crystal	symmetry	case	method	remark	result
tetragonal Mg$_{3}$WPt$_{12}$	P4/mmm, tetragonal	Sn$_\text{Mg}$ (site 1 of 2), site fraction 1/6	N12	-	density of states within about 0.4 eV of the Fermi level 0.656 states/eV per atom
tetragonal ordered LaGa$_{0.5}$Al$_{3.5}$	P4mm, tetragonal	V$_\text{Al}$[0] (site 3 of 5), cell size N$_{atoms}$ = 30	r²SCAN	doubtful: the average over energy may be far from the value at the Fermi level itself, and can even change the other way	density of states within about 0.4 eV of the Fermi level 0.426 states/eV per atom
rock-salt HfC	Fm-3m	Sr substituting for Hf, 1 in 16	TM	-	density of states within about 0.4 eV of the Fermi level 0.229 states/eV per atom
MoN	P31c	As substituting for Mo (site 1 of 2), 1 in 24	LDA	-	density of states within about 0.4 eV of the Fermi level 0.411 states/eV per atom
rhombohedral Ca$_{3}$LaY$_{3}$Te$_{8}$	R$\bar{3}$m, rhombohedral	-	HSE12	-	density of states within about 0.4 eV of the Fermi level 0.280 states/eV per atom
monoclinic Sc$_{2}$Ir$_{3}$Rh$_{3}$B$_{4}$	P2/m, monoclinic	Pt$_\text{Rh}$ (site 1 of 3), site fraction 1/6	PBEsol	-	density of states within about 0.4 eV of the Fermi level 0.404 states/eV per atom
Mn2CuCoSe4	P-42m	-	r2SCAN-L	doubtful	density of states within about 0.4 eV of the Fermi level 0.361 states/eV per atom; spin polarisation near the Fermi level 95.39 %; largest spin moment on one atom 3.785 μB
Pt2S3	R-3m	Co substituting for Pt (3-fold site), 1 in 12	HISS	-	density of states within about 0.4 eV of the Fermi level 0.159 states/eV per atom
cubic Cr$_{4}$GeSe$_{8}$	F$\bar{4}$3m, cubic	Se$_\text{Cr}$[0], cell size N$_{atoms}$ = 26	HSE06	-	density of states within about 0.4 eV of the Fermi level 0.107 states/eV per atom; spin polarisation near the Fermi level 9.50 %; net spin moment of the cell 20.27 μB; largest spin moment on one atom 3.112 μB
tetragonal Ge$_{4}$SiC	I$\bar{4}$m2, tetragonal	Si$_\text{i}$[0], cell size N$_{atoms}$ = 30	TPSS	-	density of states within about 0.4 eV of the Fermi level 0.071 states/eV per atom
tetragonal Ta$_{2}$Co	I4/mcm, tetragonal	Pb$_\text{Ta}$, Pb doping level: 25%	vdW-DF3-opt2	-	density of states within about 0.4 eV of the Fermi level 0.865 states/eV per atom
tetragonal Ru$_{2}$CoNi$_{3}$Al$_{6}$	P4mm, tetragonal	V$_\text{Ni}$[0] (next to 8 Al, 1 Co and 5 Ni), cell size N$_{atoms}$ = 48	PBEsol	-	density of states within about 0.4 eV of the Fermi level 0.461 states/eV per atom
tetragonal WPt$_{3}$Ag$_{2}$	P4/mmm, tetragonal	-	r²SCAN	-	density of states within about 0.4 eV of the Fermi level 0.571 states/eV per atom
Y3PtAl3Si2	P-62m	neutral Y interstitial, 27-atom cell	TM	-	density of states within about 0.4 eV of the Fermi level 0.416 states/eV per atom
tetragonal ordered Hf$_{0.4}$Zr$_{0.4}$Ti$_{0.2}$N	I4mm, tetragonal	V$_\text{Hf}$[0] (site 1 of 2), cell size N$_{atoms}$ = 50	r²SCAN	-	density of states within about 0.4 eV of the Fermi level 0.324 states/eV per atom
tetragonal Pt$_{8}$Au	I4/mmm, tetragonal	Au$_\text{Pt}$[0] (next to 2 Au and 10 Pt), cell size N$_{atoms}$ = 27	TASK	-	density of states within about 0.4 eV of the Fermi level 1.309 states/eV per atom
trigonal SrLaIr	P3m1, trigonal	-	r²SCAN	-	density of states within about 0.4 eV of the Fermi level 0.511 states/eV per atom
ZrTe	P-6m2	V substituting for Zr, 1 in 18	r²SCAN	doubtful	density of states within about 0.4 eV of the Fermi level 0.307 states/eV per atom; net spin moment of the cell 1.321 μB; largest spin moment on one atom 2.526 μB
VSe	P63/mmc	Rh substituting for V, 1 in 18	r²SCAN	not the ground state	density of states within about 0.4 eV of the Fermi level 0.217 states/eV per atom; spin polarisation near the Fermi level 70.30 %; net spin moment of the cell 52 μB; largest spin moment on one atom 2.639 μB
TiNbW4N6	Pmm2	neutral Ti vacancy, 48-atom cell	AM05	-	density of states within about 0.4 eV of the Fermi level 0.368 states/eV per atom
tetragonal YIr$_{4}$Ge$_{6}$	I$\bar{4}$2m, tetragonal	-	HISS	-	density of states within about 0.4 eV of the Fermi level 0.195 states/eV per atom
B2 CoFe	-	Cd$_\text{Co}$, site fraction 1/16	BEEF-vdW	-	density of states within about 0.4 eV of the Fermi level 0.848 states/eV per atom; spin polarisation near the Fermi level -64.97 %; net spin moment of the cell 70.24 μB; largest spin moment on one atom 2.791 μB
triclinic ordered Pt$_{5}$Se$_{0.5}$S$_{3.5}$	P1, triclinic	-	r²SCAN	-	density of states within about 0.4 eV of the Fermi level 0.289 states/eV per atom; energy of mixing from Pt5Se4 and Pt5S4 in the P21/c structure 3.716 meV/atom
orthorhombic Zn$_{8}$S$_{3}$O$_{2}$SeTe$_{2}$	Pmm2, orthorhombic	-	MS0	-	density of states within about 0.4 eV of the Fermi level 0.096 states/eV per atom